DFT results

Mg<sub>4</sub>TeSe<sub>3</sub> in P-43m was studied in r²SCAN, where its energy of formation equals -1.35 eV/atom.
GeSi<sub>4</sub>C<sub>4</sub>Sn in P3m1 was studied in optB88-vdW (remark: doubtful: it includes the strain energy of another functional's geometry), where its energy of formation equals 0.27 eV/atom.
KNa2Au3As2 in R-3m was studied in PBEsol+D3, where its energy of formation equals -0.32 eV/atom.
FrCsTiCl<sub>6</sub> in F-43m was studied in HSE06 (remark: without LO-TO splitting), where its top optical phonon equals 327 cm-1.